First-principles data

Compound & Symmetry & System & Theory & Result \\
\hline
TaWMoP$_{3}$ & P$\bar{6}$, No. 174 & - & PET-OMAD-S (machine-learned potential) & bulk modulus 218 GPa \\
Na2Mn2AsSb & P4mm & -2.25% biaxial strain in the (001) plane & RPBE & net moment 0.00 μB/atom \\
RuCoSi$_{4}$ & R$\bar{3}$m, No. 166 & at 4 gigapascals & DFT-PBEsol & calculated band gap 0.00 eV \\
BaVSe$_{3}$ & P6$_{3}$/mmc, No. 194 & ferromagnetic & DFT-PBEsol & energy of formation -1.23 eV/atom \\